| crystal | space group | system | theory | remark | result |
|---|---|---|---|---|---|
| H-terminated Ge(110) (one H per top Ge atom) with 4.4 HCl per nm² adsorbed | - | 1.36 nm² cell | r2SCAN+rVV10 | a rebuilt layer, which a real surface needn't reach; from a provisional projection | ⟨ICOHP⟩ of H–Ge bonds, added H bound to 1 Ge -6.09 eV; average covalent bond order ICOBI between H and Ge for newly added H bonded to 1 Ge 0.92 |
| Au(111) with a terrace F density of 3.4 per nm² | - | etch step *AuF + *F → AuF2(g) (the Au is an adatom, and takes F from the terrace), 1.16 nm² cell | transition-state theory on rev-vdW-DF2//r2SCAN+rVV10 | not checked against measurements; the products lie above the transition state | log10 of the first-order rate constant in s⁻¹ for barrier crossing from an intermediate at 25 °C 7.9; log10 of the first-order rate constant in s⁻¹ for barrier crossing from an intermediate at 250 °C 10.0; log10 of the first-order rate constant in s⁻¹ for barrier crossing from an intermediate at 600 °C 11.0 |
| amorphous In-Zn oxide (In:Zn = 1:3) | - | Zn atom (bonded to 4 O; 3.27 Å from the defect) at an O vacancy holding two H (charge +2; as one H on metal and a hydroxyl; the missing O was bonded to 4 Zn; nearest metals Zn at 1.9 Å, Zn at 1.9 Å, Zn at 2.1 Å, Zn at 3.2 Å and Zn at 3.4 Å) | HSE06 on r2SCAN geometries | such values missed their lab check; a learned potential made the glass; the sign means little, as η is near 1 | zinc-67 quadrupolar coupling C_Q 13.0 MHz |
| the reactant complex of the gas-phase ligand exchange ScH2Cl + SiH4 → ScH3 + SiH3Cl | - | singlet | r2SCAN-D4//ωB97X-D3(BJ) | not checked against measurements | ΔH(298 K) relative to separated reactants -40.8 kJ mol⁻¹ |
| B atom inserted into amorphous W64B20N16 | - | relaxed from the largest voids, mean over sites | RPBE on r2SCAN geometries | not checked against measurements; a learned potential made the glass; the glass settled further at some sites | heat of solution relative to bulk B -0.24 eV |
| amorphous In-Ga oxide (In:Ga = 1:5) | - | Ga atom (bonded to 4 O; to 5 O without the defect; 3.92 Å from the defect) at an O vacancy holding one H (charge -1; as H on metal; the missing O was bonded to 3 Ga; nearest metals Ga at 1.8 Å, Ga at 1.8 Å, Ga at 2.6 Å, Ga at 3.4 Å and Ga at 3.5 Å) | HSE06 on r2SCAN geometries | such values missed their lab check; a learned potential made the glass; metals trap two of the electrons, and in HSE06 such forms are almost never as stable as charge +1; includes a lasting rearrangement of the glass | ⁷¹Ga quadrupole coupling constant (C_Q) -26.1 MHz |
| substitutional Zr on Cu sites at the (101)[010] symmetric tilt grain boundary of θ-phase CuAl2 | - | most stable site, one solute atom per 0.92 nm² | r2SCAN | a lower structure of the clean boundary exists; a lower, rearranged form isn't counted | nearest Cu neighbor distance of the Zr solute 2.69 angstrom; nearest Al neighbor distance of the Zr solute 2.73 angstrom; Zr solute Voronoi volume 17.7 Å³ |
| reaction Si(OH)3-OSi(CH3)3 + OH⁻ (aqueous Si–O cleavage, cluster model for silylated oxides or low-k films) | - | 3 further explicit waters, etchant at 1 mol/L, associative path | ωB97M-V/SMD//B3LYP-D4 | this method missed its lab check | free energy of the pre-reaction complex with respect to the isolated reactants at 25 °C -8.9 kJ mol⁻¹; free energy of the Si–O bond-forming transition state TS1 relative to the isolated reactants at 25 °C 40.9 kJ mol⁻¹; Gibbs free energy of the intermediate (adduct) relative to the separated reactants at 25 °C 24.1 kJ mol⁻¹; relative free energy of TS2 at 25 °C (Si-O cleavage, separated reactants taken as zero) 39.1 kJ mol⁻¹; free energy of the product complex with respect to the isolated reactants at 25 °C 6.2 kJ mol⁻¹ |
| tungsten mononitride (WN) | Pm-3m, no. 221 | Rh interstitial | RPBE on r2SCAN geometries | not checked against measurements | dissolution energy of Rh, referenced to bulk Rh 2.62 eV |
| gaseous MoCl5(SMe2) | - | name: pentachloro(dimethyl sulfide)molybdenum | binary-encounter-Bethe (BEB) theory on G0W0 levels//ωB97X-D3(BJ) | not checked against measurements | Maxwell-averaged electron ionisation rate coefficient ⟨σv⟩ at Te = 2 eV 8.3e-16 m³/s; Maxwell-averaged electron ionisation rate coefficient ⟨σv⟩ at Te = 3 eV 7.2e-15 m³/s; Maxwell-averaged electron ionisation rate coefficient ⟨σv⟩ at Te = 5 eV 4.8e-14 m³/s; Maxwell-averaged electron ionisation rate coefficient ⟨σv⟩ at Te = 10 eV 2.4e-13 m³/s |
| amorphous multicomponent oxide with In, Ga and Zn cations in a mole ratio of 1:3:2 | - | O atom (bonded to 1 In and 2 Ga; 3.93 Å from the defect) at an O vacancy (charge 0; the missing O was bonded to 1 In, 2 Ga and 1 Zn; nearest metals In at 1.6 Å, Ga at 2.0 Å, Zn at 2.1 Å, Ga at 2.2 Å and Zn at 3.6 Å) | r2SCAN | not checked against measurements; a learned potential made the glass; with the core hole its sign may differ | initial-state O 1s binding energy relative to the average for oxygen in the defect-free film 0.33 eV; defect-induced initial-state shift in the O 1s binding energy of the same atom 0.07 eV |
| Zn2SnO4 (P4122) with W on 25% of the Sn sites (3.1×10²¹ cm⁻³) | - | periodic array of neutral dopants, at the undoped r2SCAN lattice, no spin-orbit coupling | TASK on r2SCAN geometries | not checked against measurements | host-core-aligned shift of the valence band maximum (VBM) with doping -0.028 eV; Bloch spectral weight of the VB edge 96 %; W character of the VBM 0.4 %; exchange splitting of the valence band maximum (minority minus majority spin) 0.014 eV; CBM energy of the doped crystal relative to the pristine CBM, after alignment at the host cores 0.268 eV; spectral weight retained by the conduction band edge 83 % |